When LaPI in C2/m, #12 is calculated with r2SCAN+rVV10, the electron mass within layers is 1.1 m_e, the electron density of states mass is 1.8 m_e, the effective density of conduction states at 300 K is 5.8e+19 per cm³, the distance to the next conduction band is 0.30 eV, the hole mass is 1.8 m_e and the hole mass within layers is 1.2 m_e.